Computed values

Q: What does HSE give for O_i near SiO2/4H-SiC on the polar (0001) and (0001̄) faces (model 3) (0.3 Å into the 4H-SiC from interface 1, the Si face, (0001), of 4H-SiC against SiO2, bonded to 2 Si at charge 0, bonded to 2 Si at charge -2) (remark: one site in one model; the defect moves or rebonds away from this site)?
A: The net spin moment (charge state 0) is 0.00 μB, the length of the O atom's shortest bond, to Si (charge state 0) is 1.611 Å and the intrinsic atomic orbital (IAO) charge of the O atom (charge state 0) is -0.91 e.